Computed values

compound, symmetry, case, method, remark, theoretical Eg [eV]
B5AlN4P2, R3, "+1% biaxial strain in the (0001) plane, other dimensions held", r²SCAN, -, 2.79
HfRe2S3Se2Te, "Cm, monoclinic", -2.4% (001) biaxial strain, PBE0, "doubtful: the step to a band edge, which was taken from another method's bands, may not hold here", 1.67